Task: estimate the HSE06 hybrid DFT result for Ag_Si in amorphous SiNO (atomic ratio Si:N:O = 40:40:20) (remark: this method missed its lab check in oxides; a learned potential made the glass).
Answer: SD of vertical charge transition level from E_VBM across defect sites (q: -1 → 0) 0.59 eV